| Compound | Space group | Functional | Result |
|---|---|---|---|
| CsBa20O20 | P1 | r2SCAN+rVV10 | shear modulus G 34 GPa; E 88 GPa |
| Mg45 Nd12 Sc1 | R3m | r²SCAN | ΔEf -0.09 eV atom⁻¹ |
| Ba2 Ni2 P1 Sn1 | Cmc2₁ | r²SCAN | max. atomic moment 0.28 μ_B; μ_0M_s 0.00 T; modulus of the electron spin polarization P(EF) 0.00 %; energy of the lowest non-ferromagnetic order relative to the ferromagnetic state -6 meV per magnetic atom |
| Ca1 Ir2 Nb2 | I4/mmm | r²SCAN | shear modulus G 55 GPa; E 147 GPa |